| compound | functional | remark | n-type barrier height [eV] | p-type barrier height [eV] |
|---|---|---|---|---|
| film of CuAl(001) on SnO(001) | r2SCAN+rVV10 with HSE06 band edges | this method failed a lab check: a barrier's change between two metals on one substrate | -0.300 | 0.543 |